DFT results

Ir5Si4 in R-3m, #166
functional: DFT-r2SCAN
formation energy: -0.5 eV/atom

TlAg16Al15Te8S24 in P1, #1
functional: r2SCANh
formation energy: -0.8 eV/atom

CsCu2PS4 in Pmn21
functional: DFT-r2SCAN
formation energy: -0.6 eV/atom

Ta3VSb12O32 in P1, #1
functional: DFT-r2SCAN
formation energy: -1.9 eV/atom